{"compound": "sphalerite ZnSe", "system": "ε_biax = +2% in the (111) plane", "experimental value": "unstrained ZnSe (F-43m): density = 5.26 g/cm³ (theoretical density); unstrained ZnSe (zinc blende, F-43m): a = 5.667 Å (300 K)", "method": "PBE", "a-axis lattice constant [angstrom]": 5.791, "crystal density [g/cm3]": 4.940, "mean NN distance [angstrom]": 2.486, "shortest Zn–neighbor distance in the first coordination shell [angstrom]": 2.486, "largest Zn–ligand distance in the first coordination shell [angstrom]": 2.515, "out-of-plane strain normal to (111) [%]": -1.183}